Simulation summary

1. bare Ru(0001), bis(cyclopentadienyl)cobalt adsorbed, 1.01 nm² cell: rev-vdW-DF2//r²SCAN+rVV10 (remark: this method missed its lab check on desorption) molecular adsorption energy (negative if bound) -1.66 eV
2. methylated amorphous SiO₂ with 2.8 Si-CH₃/nm² and 1.4 OH/nm² (model of SiOCH), (1-ethyl-1,4-cyclohexadiene)(ethylbenzene)ruthenium adsorbed, 1.45 nm² surface unit cell: rev-vdW-DF2//r²SCAN+rVV10 (remark: not checked against measurements; one patch of a glass that a learned potential made; the slab may have a lower form) molecular adsorption energy (negative if bound) -0.78 eV
3. a-Al₂O₃ slab with 7.2 surface OH per nm², octylphosphonic acid adsorbed, 2.22 nm² surface unit cell: r²SCAN+rVV10 (remark: not checked against measurements; includes a surface proton's move; one patch of a glass that a learned potential made; the slab has a lower form) molecular adsorption energy (negative if bound) -2.93 eV
4. bare W(110), methoxo(methyl)bis(methylcyclopentadienyl)hafnium adsorbed on a full inhibitor layer of aniline (bound by aniline → C6H6N* + ½ H2; 2.0 per nm²), less one molecule per cell,, 1.48 nm² cell: optB88-vdW//r²SCAN+rVV10 (remark: not checked against measurements) molecular adsorption energy (negative if bound) -1.55 eV